{"compound": "IrIn₆", "space_group": "#123", "system": "(110) plane strained biaxially by +3%", "method": "r2SCAN meta-GGA", "remark": "doubtful", "strain energy per atom [meV atom⁻¹]": 6.952}
{"compound": "Ba₄PBiO", "space_group": "#107", "system": "shear strain of +2.25% between the [100] and [001] directions", "method": "SevenNet-l3i5+D3(BJ) (machine-learned potential)", "strain energy per atom [meV atom⁻¹]": -1.284, "τ [GPa]": -0.009}
{"compound": "O1-NiO₂", "space_group": "#164", "system": "shear strain of +3% between the [11-20] and [0001] directions", "method": "rVV10", "remark": "doubtful: it relaxed to a cell whose proportions differ from the given one's by over 8%", "strain energy per atom [meV atom⁻¹]": 0.335, "τ [GPa]": 0.358}
{"compound": "Sr2SiF8", "space_group": "C2/m", "system": "+3% uniaxial strain along [001], other dimensions held", "method": "r2SCAN meta-GGA", "strain energy per atom [meV atom⁻¹]": 5.266, "uniaxial stress σ (positive in tension) [GPa]": 3.799}
{"compound": "InPS₃Se", "space_group": "#1", "system": "[001] axis strained uniaxially by +3%", "method": "N12", "strain energy per atom [meV atom⁻¹]": 1.597, "uniaxial stress σ (positive in tension) [GPa]": 0.831}
{"compound": "K₂HgSiSe₄", "space_group": "#121", "system": "[001] axis strained uniaxially by -1.2%", "method": "PET-MAD-S 1.6 (machine-learned potential)", "strain energy per atom [meV atom⁻¹]": 0.884, "uniaxial stress σ (positive in tension) [GPa]": -0.848}
{"compound": "Li₃N", "space_group": "#221", "system": "+2% axial strain along [001] at fixed cross-section", "method": "DFT (PBEsol)", "strain energy per atom [meV atom⁻¹]": 1.885, "uniaxial stress σ (positive in tension) [GPa]": 2.088}
{"compound": "Ca2LaTaO6", "space_group": "C2/m", "system": "+3.38% shear strain between [100] and [010]", "method": "DFT (PBEsol)", "strain energy per atom [meV atom⁻¹]": 1.001, "τ [GPa]": 0.672}
{"compound": "inverse Heusler Mn2RuSn", "space_group": "F-43m", "system": "-1.5% biaxial strain in the (111) plane", "method": "SevenNet-l3i5 (machine-learned potential)", "strain energy per atom [meV atom⁻¹]": 2.125, "mean biaxial stress (tension positive) [GPa]": -1.540}
{"compound": "hexagonal ZrO", "system": "+1.6% axial strain along [1-100] at fixed cross-section", "method": "PET-MAD-S 1.6 (machine-learned potential)", "strain energy per atom [meV atom⁻¹]": 3.454, "uniaxial stress σ (positive in tension) [GPa]": 5.234}
{"compound": "V₁₀InGa", "space_group": "#12", "system": "(100) plane strained biaxially by +2%", "method": "PET-OMAD-S (machine-learned potential)", "strain energy per atom [meV atom⁻¹]": 7.761, "mean biaxial stress (tension positive) [GPa]": 4.475}
{"compound": "Al₂BP₃", "space_group": "#44", "system": "(001) plane strained biaxially by +1.5%", "method": "DFT-LDA", "strain energy per atom [meV atom⁻¹]": 4.068, "mean biaxial stress (tension positive) [GPa]": 2.565}
{"compound": "zinc-blende BP", "space_group": "F-43m", "system": "-0.8% uniaxial strain along [001]", "method": "GFN1-xTB (tight binding)", "strain energy per atom [meV atom⁻¹]": 0.618, "uniaxial stress σ (positive in tension) [GPa]": -2.086}
{"compound": "Sc₂InAlN₄", "space_group": "#65", "system": "(100) plane strained biaxially by -1%", "method": "DFT-LDA", "strain energy per atom [meV atom⁻¹]": 3.305, "mean biaxial stress (tension positive) [GPa]": -5.079}
{"compound": "GeSi₂", "space_group": "#119", "system": "+2.4% axial strain along [001] at fixed cross-section", "method": "Tersoff (force field)", "strain energy per atom [meV atom⁻¹]": 5.183, "uniaxial stress σ (positive in tension) [GPa]": 3.278}
{"compound": "BaSrSe₂O₆", "space_group": "#148", "system": "[1-100] axis strained uniaxially by +0.5%", "method": "r2SCAN meta-GGA", "strain energy per atom [meV atom⁻¹]": 0.083, "uniaxial stress σ (positive in tension) [GPa]": 0.303}
{"compound": "InGa3P3Sb", "space_group": "P3m1", "system": "+1.6% biaxial strain in the (11-20) plane, other dimensions held", "method": "HSEsol+SOC", "strain energy per atom [meV atom⁻¹]": 6.826, "mean biaxial stress (tension positive) [GPa]": 2.856}
{"compound": "LaAg₂GeSi", "space_group": "#107", "system": "(001) plane strained biaxially by +2.4%", "method": "SevenNet-0 (machine-learned potential)", "strain energy per atom [meV atom⁻¹]": 6.208, "mean biaxial stress (tension positive) [GPa]": 1.892}
{"compound": "2H-Si", "system": "(10-10) plane strained biaxially by -3%", "method": "DFT (PBEsol)", "strain energy per atom [meV atom⁻¹]": 24.68, "mean biaxial stress (tension positive) [GPa]": -6.582}
{"compound": "Mg2Hg2S3Se", "space_group": "R3m", "system": "-3% biaxial strain in the (11-20) plane, other dimensions held", "method": "r2SCAN meta-GGA", "strain energy per atom [meV atom⁻¹]": 18.41, "mean biaxial stress (tension positive) [GPa]": -4.117}
{"compound": "Cs₂P₂SO₅", "space_group": "#44", "system": "(001) plane strained biaxially by +2%", "method": "PET-OMat-S (machine-learned potential)", "strain energy per atom [meV atom⁻¹]": 1.767, "mean biaxial stress (tension positive) [GPa]": 0.519}
{"compound": "Mg₂Cd₂HgTe₅", "space_group": "#160", "system": "(0001) plane strained biaxially by -2.4%", "method": "r2SCAN meta-GGA", "strain energy per atom [meV atom⁻¹]": 9.090, "mean biaxial stress (tension positive) [GPa]": -1.780}
{"compound": "Heusler ScPd₂Sn", "system": "[001] axis strained uniaxially by +3%", "method": "CHGNet 0.3.0 (machine-learned potential)", "strain energy per atom [meV atom⁻¹]": -0.302, "uniaxial stress σ (positive in tension) [GPa]": -0.136}
{"compound": "LiScAlBiO6", "space_group": "R3", "system": "-1.5% uniaxial strain along [1-100]", "method": "AM05", "strain energy per atom [meV atom⁻¹]": 1.445, "uniaxial stress σ (positive in tension) [GPa]": -2.679}
{"compound": "LiVTe₂", "space_group": "#194", "system": "(0001) plane strained biaxially by +1%", "method": "PET-OMAD-S (machine-learned potential)", "strain energy per atom [meV atom⁻¹]": 1.481, "mean biaxial stress (tension positive) [GPa]": 1.156}
{"compound": "Al₄P₂AsSb", "space_group": "#38", "system": "(001) plane strained biaxially by +1.5%", "method": "N12", "strain energy per atom [meV atom⁻¹]": 3.529, "mean biaxial stress (tension positive) [GPa]": 1.704}
{"compound": "SrHfO₃", "space_group": "#63", "system": "(010) plane strained biaxially by -1.5%", "method": "optPBE-vdW", "strain energy per atom [meV atom⁻¹]": 5.180, "mean biaxial stress (tension positive) [GPa]": -3.742}
{"compound": "delafossite LaCuO₂", "system": "(0001) plane strained biaxially by -2.4%", "method": "PBEsol+U", "strain energy per atom [meV atom⁻¹]": 12.01, "mean biaxial stress (tension positive) [GPa]": -4.497}
{"compound": "Sc₃Co₂Ga", "space_group": "#123", "system": "[001] axis strained uniaxially by -2.4%", "method": "DFT (PBEsol)", "remark": "doubtful", "strain energy per atom [meV atom⁻¹]": 2.842}
{"compound": "AlGaSb₂O₈", "space_group": "#3", "system": "ε_biax = +1% in the (001) plane, all other strains zero", "method": "r2SCAN+rVV10", "strain energy per atom [meV atom⁻¹]": 3.179, "mean biaxial stress (tension positive) [GPa]": 4.866}
{"compound": "NiAs-type BaO", "space_group": "P63/mmc", "system": "-2.4% uniaxial strain along [1-100]", "method": "SCAN", "strain energy per atom [meV atom⁻¹]": 2.890, "uniaxial stress σ (positive in tension) [GPa]": -1.764}
{"compound": "scheelite-type LuVO₄", "space_group": "#88", "system": "(110) plane strained biaxially by -1%", "method": "DFT (PBEsol)", "strain energy per atom [meV atom⁻¹]": 1.552, "mean biaxial stress (tension positive) [GPa]": -2.187}